Calculated properties

With PBEsol on HSE06 geometries, we obtain for Ir on the Zr site (IrZr) in monoclinic zirconium dioxide (P2_1/c) (charge 0, spin 1/2, about C1 symmetry, nucleus: Zr with 7 O at 2.06 to 2.32 Å, 3.36 Å from the atom with the most spin) (remark: hardly checked against measurements for such a metal; the isotropic part is numerically unsure by about 3 MHz; the isotropic part lacks core polarization) an isotropic hyperfine parameter a for zirconium-91 of -12.6 MHz.

Calculations on the N–N complex (NO–NO) in ordered Hf0.5Zr0.5O2 (Pc) (polar orthorhombic phase, Hf and Zr in alternate (001) planes, charge +1, spin 1/2, on the O site with 1 Hf and 2 Zr at a mean 2.11 Å and the O site with 1 Hf and 2 Zr at a mean 2.11 Å, about C1 symmetry, nucleus: Zr with 6 O at 2.11 to 2.34 Å and 1 N at 2.19 Å, 3.03 Å from the atom with the most spin) with r²SCAN on HSE06 geometries (remark: the isotropic part is numerically unsure by about 3 MHz; the isotropic part lacks core polarization; in a test radical the isotropic part was over 25% off the all-electron value) yield an isotropic hyperfine parameter a for zirconium-91 of -53.2 MHz.